First-principles data

Crystal; Space group; System; Theory; Remark; Electron affinity [eV]
WS2; -; neutral W vacancy in a sheet, 36-atom cell; DFT-PBEsol; -; 5.40
ordered Mg0.4Cd0.2Hg0.4S0.4Te0.6(010) surface; Cm; d_slab = 4.4 Å; DFT-HSE06; -; 3.25
BiSbSe3; R3m; two-dimensional (2D) nanosheet, 2-layer; PBE+D3(BJ); doubtful; 4.97
Sc2O3; R-3c; (0001) surface, 9.4 Å film; DFT-PBE; -; 3.88